We ran r2SCAN meta-GGA on AlSrH₅ (Pbcm, #57) and found that its mean Sr on-site force constant is 77 N/m, its mean Al on-site force constant is 243 N/m and its mean H on-site force constant is 73 N/m. We ran r2SCAN+U on Ni₂MnTi₃P₆O₂₄ (R3, #146) and found that its mean Ni on-site force constant is 130 N/m, its mean Mn on-site force constant is 193 N/m, its mean Ti on-site force constant is 410 N/m, its mean P on-site force constant is 982 N/m and its mean O on-site force constant is 350 N/m. When AlCaBaF₇ (P2/c, #13) is calculated with r2SCAN meta-GGA, the mean Ba on-site force constant is 98 N/m, the mean Ca on-site force constant is 149 N/m, the mean Al on-site force constant is 405 N/m and the mean F on-site force constant is 124 N/m. When Tl₆SI₄ (P4/mnc, #128) is calculated with r2SCAN+rVV10, the mean Tl on-site force constant is 28 N/m, the mean S on-site force constant is 55 N/m and the mean I on-site force constant is 32 N/m. We ran r2SCAN meta-GGA on PtZnO₃ (R-3, #148) and found that its mean Zn on-site force constant is 135 N/m, its mean Pt on-site force constant is 687 N/m and its mean O on-site force constant is 245 N/m. When BaLi₂SiS₄ (I-42m, #121) is calculated with r2SCAN meta-GGA, the mean Li on-site force constant is 34 N/m, the mean Ba on-site force constant is 80 N/m, the mean Si on-site force constant is 311 N/m and the mean S on-site force constant is 132 N/m. When Co₇Sc₄Ge₆ (Im-3m, #229) is calculated with r2SCAN meta-GGA, the mean Sc on-site force constant is 133 N/m, the mean Co on-site force constant is 165 N/m and the mean Ge on-site force constant is 174 N/m. We ran r2SCAN meta-GGA on InY₃O₆ (Cmc2₁, #36) and found that its mean Y on-site force constant is 232 N/m, its mean In on-site force constant is 298 N/m and its mean O on-site force constant is 170 N/m. When pyrochlore Zr₂Pr₂O₇ is calculated with r2SCAN meta-GGA, the mean Pr on-site force constant is 182 N/m, the mean Zr on-site force constant is 326 N/m and the mean O on-site force constant is 177 N/m. We ran r2SCAN meta-GGA on InScAg₂S₄ (I-4, #82) and found that its mean Ag on-site force constant is 42 N/m, its mean Sc on-site force constant is 175 N/m, its mean In on-site force constant is 156 N/m and its mean S on-site force constant is 124 N/m. When AlTi₃C₂ MAX phase is calculated with r2SCAN meta-GGA, the mean Ti on-site force constant is 276 N/m, the mean Al on-site force constant is 85 N/m and the mean C on-site force constant is 266 N/m. When LiInMo3O8 (P3m1) is calculated with r2SCAN+U, the mean Li on-site force constant is 102 N/m, the mean In on-site force constant is 232 N/m, the mean Mo on-site force constant is 588 N/m and the mean O on-site force constant is 244 N/m. When NaNiSO₄F (C2/c, #15) is calculated with r2SCAN+U, the mean Na on-site force constant is 55 N/m, the mean Ni on-site force constant is 220 N/m, the mean S on-site force constant is 1215 N/m, the mean O on-site force constant is 358 N/m and the mean F on-site force constant is 158 N/m. We ran r2SCAN+rVV10 on C2H8CaO6P2 (C2/c) and found that its mean Ca on-site force constant is 127 N/m, its mean H on-site force constant is 218 N/m, its mean C on-site force constant is 784 N/m, its mean P on-site force constant is 977 N/m and its mean O on-site force constant is 380 N/m. We ran r2SCAN meta-GGA on ScSmO₃ (Pnma, #62) and found that its mean Sm on-site force constant is 216 N/m, its mean Sc on-site force constant is 274 N/m and its mean O on-site force constant is 171 N/m. When GaScAg₂S₄ (I-4, #82) is calculated with r2SCAN meta-GGA, the mean Ag on-site force constant is 43 N/m, the mean Sc on-site force constant is 175 N/m, the mean Ga on-site force constant is 175 N/m and the mean S on-site force constant is 134 N/m. When In₄NiLa (Cmcm, #63) is calculated with r2SCAN meta-GGA, the mean La on-site force constant is 84 N/m, the mean Ni on-site force constant is 96 N/m and the mean In on-site force constant is 83 N/m. When zincblende BP (F-43m, #216) is calculated with r2SCAN meta-GGA, the mean B on-site force constant is 318 N/m and the mean P on-site force constant is 371 N/m. When MoCaSr₂O₆ (P2₁/c, #14) is calculated with r2SCAN meta-GGA, the mean Sr on-site force constant is 105 N/m, the mean Ca on-site force constant is 174 N/m, the mean Mo on-site force constant is 528 N/m and the mean O on-site force constant is 179 N/m. When FeSrF₄ (I4/mcm, #140) is calculated with r2SCAN+U, the mean Sr on-site force constant is 137 N/m, the mean Fe on-site force constant is 198 N/m and the mean F on-site force constant is 89 N/m. When GaZrHf (Fmmm, #69) is calculated with r2SCAN meta-GGA, the mean Hf on-site force constant is 128 N/m, the mean Zr on-site force constant is 121 N/m and the mean Ga on-site force constant is 133 N/m. When Sn₂RuNiNb₂ (I-42d, #122) is calculated with r2SCAN meta-GGA, the mean Nb on-site force constant is 194 N/m, the mean Ni on-site force constant is 163 N/m, the mean Ru on-site force constant is 254 N/m and the mean Sn on-site force constant is 186 N/m. When VMgBiO₅ (P2₁/c, #14) is calculated with r2SCAN meta-GGA, the mean Bi on-site force constant is 215 N/m, the mean Mg on-site force constant is 147 N/m, the mean V on-site force constant is 795 N/m and the mean O on-site force constant is 225 N/m. When RuBaO₄ (P2₁/c, #14) is calculated with r2SCAN meta-GGA, the mean Ba on-site force constant is 84 N/m, the mean Ru on-site force constant is 691 N/m and the mean O on-site force constant is 212 N/m.